Simulation summary

formula; space group; case; method; theoretical band gap [eV]; expt.
MnAlSi; P4/nmm; (001) surface, 22.8 Å film; PBEsol; 0.00; -
Rb₂SrZn₂Se₃S; Cm, no. 8; -; DD-r2SCANH; 3.30; -
YPt₃As(100); I4mm, no. 107; 6.0 Å thick film; HISS; 0.00; -
NbRu₂Li; Fm-3m, no. 225; -; LDA; 0.00; -
Fe₈Pt(100); I4/mmm, no. 139; 4.3 Å thick film; HSE06; 0.00; -
Ca4Ga2N; I41/amd; (101) surface, 9.3 Å film; HISS; 0.00; -
CdGeO₃ ilmenite; -; -; mTASK; 3.25; -
RbAg₂AuSe₂; C2/m, no. 12; -; DD-RSH-CAM; 3.45; -
Au₅Cu₄Ge(110); P4/mmm, no. 123; 6.6 Å thick film; r²SCAN; 0.00; -
CaPtAs(110); Pmc2₁, no. 26; 3.9 Å thick film; LDA; 0.44; bulk CaPtAs (I41md): band gap 0 eV (a metal, no gap)
TaCrN(10-10); P31m, no. 157; 13.1 Å thick film; HSE06; 0.00; -
RhPtNi₂(100); I-4m2, no. 119; 5.5 Å thick film; TASK; 0.00; -
SnWMoS6; Cm; sheet, 1 layer; HSE06+D3; 1.07; -
MgPt₂Ga(11-20); P6₃/mmc, no. 194; 10.6 Å thick film; HSE06; 0.00; -
IrP₂; P2₁/c, no. 14; -; evGW0@r2SCAN; 1.36; optical gap 1.1 eV (arsenopyrite, single crystal, 295 K, contains 0.24 wt% Sn and 0.006 wt% Cu, optical absorption)
Ba₃CaMg₂(101); P4/mmm, no. 123; 8.2 Å thick film; HISS+SOC; 0.00; -
V₂RhPd₂(110); I4/mmm, no. 139; 3.8 Å thick film; PBEsol; 0.00; -
Ta2NiAl3; P63/mmc; -; r²SCAN; 0.00; -
As₂S₂Se; P2₁/c, no. 14; atomically thin sheet, 2-layer-thick film; HSE06+D3; 2.61; bulk As2S2Se (amorphous): optical gap 2.1 eV
MnPt4Co4; I4/mmm; -; PBEsol+DMFT; 0.00; -
Zr₆CuTe₂; P-62m, no. 189; -; HSE06; 0.00; -
AsS₂; P-3m1, no. 164; -; vdW-DF3-opt1; 0.00; -
Sn₂PtS₆; R-3, no. 148; atomically thin sheet, 2-layer-thick film; GW (G0W0 from PBE); 3.10; -
Au₃Ag₂In₄(11-20); P3m1, no. 156; 9.0 Å thick film; HSE06; 0.00; -
NaCl-type AmP(110); -; 10.0 Å thick film; HSEsol; 0.00; -
IrPdSi₂; Pmc2₁, no. 26; -; r²SCAN; 0.00; -
VNi₄Al; C2/m, no. 12; -; HSE06; 0.00; -
SrScP; -; (100)-oriented slab, thickness ≈ 10 Å, indices referred to the ordered cell, Sn substituted for the outermost Sc; HSE06; 0.00; -
MgCN₂(110); I-42d, no. 122; 6.3 Å thick film; vdW-DF2; 4.35; -
Ca₄YSe₅; I4/m, no. 87; -; r²SCAN; 0.00; -
La₆P₅S(010); C2/m, no. 12; 18.9 Å thick film; PBEsol; 0.00; -
Sc₄Ru₃Si; -; (110)-oriented slab, thickness ≈ 9 Å, indices referred to the ordered cell, Ir substituted for the outermost Ru; PBEsol; 0.00; -